Computed values

compound	symmetry	system	method	calculated direct gap Eg,dir [eV]	experiment
indium gallium aluminum nitride InGaAl2N4	Amm2, orthorhombic	-1.5% isotropic strain within the (001) plane	LDA	1.737	-
AlGaSb2O8	P2	+1% biaxial strain in the (001) plane	HSE06	3.616	-
silver gold sulfide AgAuS	P21/m, monoclinic	-1% isotropic strain within the (100) plane	r²SCAN+rVV10	0.450	-
chalcopyrite ZnGeP2	I-42d	-	GLLB-SC	2.209	smallest direct gap = 2.39 eV (300 K, reflectance spectra)